DFT results

Compound, Case, Functional, Remark, Result
an interstitial O2 molecule in amorphous InGaZnO4 (cooled at 270 K/ps), "at a site beside a void where it rests at charge 0 as a triplet O2 molecule, with O bonded to no metal, and O bonded to no metal, Fermi level at the conduction band minimum, against O2 gas", DD-PBE0, "a learned potential made the glass; not checked against measurements, and a related check on crystals missed; without dispersion; one site in one model; includes a lasting rearrangement of the glass", ΔEf (charge -1) -0.67 eV; ΔEf (charge -2) -1.98 eV
surface-bound SiH2N(CH3)2 on silicon-terminated C54-TiSi2(111), -, r2SCAN+rVV10//rev-vdW-DF2, the same calculation in rev-vdW-DF2 missed its lab check, "formation energy ΔEf with respect to gaseous CH4, NH3, SiH4 and H2 0.59 eV"
hydrogen adatom on hydrogen-precovered rhodium (111) (7.6 × 10¹⁴ preadsorbed atoms/cm²), slab cell with a surface area of 1.57 nm², r2SCAN+rVV10//rev-vdW-DF2, the same calculation in rev-vdW-DF2 missed its lab check on clean surfaces; the slab's lower magnetic state isn't used, formation energy E_f with respect to gaseous H2 -0.62 eV
adsorbed CH3CH2CH2CH on Pt(111), -, r2SCAN+rVV10//rev-vdW-DF2, the same calculation in rev-vdW-DF2 missed its lab check, formation energy w.r.t. CH4(g) + H2(g) 2.35 eV
OH on Mo(110) with 8.0 preadsorbed O atoms per nm², slab cell with a surface area of 1.12 nm², r2SCAN+rVV10//rev-vdW-DF2, the same calculation in rev-vdW-DF2 missed its lab check on clean surfaces, formation energy w.r.t. H2O(g) + H2(g) -1.34 eV; adsorption energy relative to that on the clean surface (positive = destabilized) 0.22 eV
CH2 adsorbed on Ir(111) precovered with 5.8 I per nm², 1.03 nm² cell, RPBE//rev-vdW-DF2, the same calculation in rev-vdW-DF2 missed its lab check on clean surfaces; an adsorbed state may be short-lived, formation energy w.r.t. CH4(g) + H2(g) 1.66 eV; adsorption energy relative to that on the clean surface (positive = destabilized) 0.54 eV
surface-bound Al(N(CH3)2)3F on Al3Ta(110) with aluminum termination, -, r2SCAN+rVV10//rev-vdW-DF2, the same calculation in rev-vdW-DF2 missed its lab check, "ΔE_form, energy zero set by solid Al and CH4, NH3, HF and H2 gases 0.92 eV"
MoCl bound to the silicon-terminated (10-11) face of hexagonal-phase MoSi2, -, r2SCAN+rVV10//rev-vdW-DF2, the same calculation in rev-vdW-DF2 missed its lab check, "formation energy relative to Mo(s), HCl(g) and H2(g) -1.22 eV"
cyclo[C(CHC)CCCHCH]* on Al-terminated RuAl(100), -, RPBE//rev-vdW-DF2, the same calculation in rev-vdW-DF2 missed its lab check, formation energy w.r.t. CH4(g) + H2(g) 11.28 eV
adsorbed CH3CH2CH2 on Ru(10-15), -, r2SCAN+rVV10//rev-vdW-DF2, the same calculation in rev-vdW-DF2 missed its lab check, formation energy w.r.t. CH4(g) + H2(g) 0.96 eV
Hf(N(CH3)2)3(NH2) adsorbed on Hf/N-terminated HfN(100), -, optB88-vdW//rev-vdW-DF2, the same calculation in rev-vdW-DF2 missed its lab check, "energy of formation from Hf(s), CH4(g), NH3(g) and H2(g) -0.81 eV"
CH2CHCO adsorbed on Co(0001), -, r2SCAN+rVV10//rev-vdW-DF2, the same calculation in rev-vdW-DF2 missed its lab check, "formation energy relative to CH4(g), H2O(g) and H2(g) 3.54 eV"
N on O's site in amorphous In-Ga oxide (In:Ga = 2:1), "at an O site originally bonded to Ga at 1.85 Å, In at 2.17 Å, In at 2.18 Å, Ga at 2.23 Å, Fermi level at the conduction band minimum, against ½N2 and ½O2", HISS, "a learned potential made the glass; not checked against measurements, and a related check on crystals missed; one site in one model", ΔEf (charge +1) 5.84 eV; ΔEf (charge -1) 3.73 eV
Mo(NH2)Cl3(ads) on β-Mo2N(001) (Mo/N-term.), -, r2SCAN+rVV10//rev-vdW-DF2, the same calculation in rev-vdW-DF2 missed its lab check; may include the slab's own magnetism, "energy of formation from Mo(s), HCl(g), NH3(g) and H2(g) -6.69 eV"
Ir(cod) adsorbed on Si-terminated IrSi(011) (axes b < a < c), "cod: 1,5-cyclooctadiene", r2SCAN+rVV10//rev-vdW-DF2, the same calculation in rev-vdW-DF2 missed its lab check, "formation energy relative to Ir(s), CH4(g) and H2(g) 6.79 eV"
Cl on O's site in amorphous In-Ga-Zn oxide (In:Ga:Zn = 2:2:1), "at an O site originally bonded to Zn at 1.91 Å, In at 2.14 Å, In at 2.18 Å, In at 2.25 Å, Fermi level at the conduction band minimum, against ½Cl2 and ½O2", DD-PBE0, a learned potential made the glass; not checked against measurements; one site in one model, ΔEf (charge +1) 2.47 eV; ΔEf (charge -1) 3.17 eV